Y2CI2 (R-3m), Ge substituting for C, 1 in 7 by r2SCAN+D3(BJ) -> substitutional energy -0.5 eV
Sc-Co-Ga compound ScCoGa3 (No. 221), neutral scandium-on-gallium antisite (14-fold site), 30-atom simulation cell, with respect to the elemental phases by PBEsol -> defect formation energy -0.2 eV
GaAl3P3As (No. 38), neutral gallium-on-arsenic antisite, 32-atom simulation cell, with respect to the elemental phases by LDA (remark: doubtful: it includes the strain energy of another functional's geometry) -> defect formation energy 2.7 eV
Sr-Ni-Ga compound SrNi2Ga2 (No. 139) by PBEsol -> DOS near E_F (about ±0.2 eV) 0.728 states/eV per atom
ZrW4Mo5 (P4/mmm) by vdW-DF3-opt2 -> DOS near E_F (about ±0.2 eV) 0.593 states/eV per atom
Ba-Ca-Mg compound Ba5CaMg4 (No. 123), (110)-oriented surface, d_slab = 12.2 Å by r2SCAN -> surface formation energy 0.4 J/m²
Sn2O3, Sb substituting for Sn (6-fold site) in a sheet, 1 in 12 by WC (remark: doubtful) -> valence band maximum below the vacuum level 4.3 eV
Cd4HgSeTe4 (No. 82), phosphorus atom occupying a tellurium lattice site, sublattice concentration 1/12 by PET-OMAD-S (machine-learned potential) -> substitutional energy 1.0 eV
Nb4W2Co8CuAg (No. 69) by r2SCAN -> V/N 13 Å³ per atom
zirconium titanium oxide ZrTiO4 (No. 119) by HSE06 -> a 3.882 Å, c lattice constant 10.17 Å, volumetric mass density 4.402 g cm⁻³, average nearest-neighbour interatomic distance 1.977 Å, average distance between Ti and its 6 nearest neighbours 1.971 Å; vs experiment: ZrTiO4 (orthorhombic, Pbcn): density 5.15 g/cm³ (theoretical density from unit cell)
Mg2CdHgZn2Te6 (No. 5) by PBEsol -> bulk modulus B 42 GPa
Ca2La2AlGaS8 (No. 6) by HSE06 -> computed band gap 2.5 eV